compound  space group  method  result
(211)-oriented CNSOF$_5$ surface  Pnma  r2SCAN+rVV10  surface energy σ 0.12 J/m²
Cu$_{16}$Cd$_7$SnSi$_8$Se$_{24}$S$_8$  Cm  HSEsol  magnetic moment 0.00 μB per atom
MgRh$_3$  Imm2  revTPSS  volume per atom 14.0 Å³/atom
Sc$_3$RhO  Cmcm  DFT-r2SCAN  r2SCAN full-QHA average linear CTE at 300 K 13.3 ppm/K; r²SCAN fraction of the positive part of CTE(300 K) compensated by modes with γ$_i$ < 0 0.00 %